- pyrite-type GeN2 (Pa-3), -1% equibiaxial strain in (001): DFT (PBEsol) V/N 8.4 Å3/atom
- rhombohedral V3Ru4Zn (R-3m): PET-OMat-S (machine-learned potential) (remark: without LO-TO splitting) highest phonon wavenumber at q = 0 (without LO–TO splitting) 244 1/cm